First-principles data

formula	space group	case	functional	volume [Å³ per atom]
KRbSeBr6	P4/nmm	-	DFT-PBE	35
tetragonal Sr₂VNbO₆	P4/mmm, No. 123	biaxially strained by -2.25% in the (001) plane	PET-OMat-S (machine-learned potential)	13
rhombohedral ScAl₂GaO₆	R3, No. 146	-	SevenNet-l3i5 (machine-learned potential)	10
trigonal MoVC	P3m1, No. 156	-	vdW-DF-C09	12